First-principles data

[PBEsol] Mn3B2 (P4/mbm), (101) face, film 7.7 angstroms in thickness: density of states within about 0.2 eV of the Fermi level = 0.904 states/eV per atom, spin polarisation near the Fermi level = 14.32 %, largest spin moment on one atom = 2.896 μB
[r2SCAN] ZnBi2F8 (C2/m), (010) face, film 11.0 angstroms in thickness: ionization energy = 7.81 eV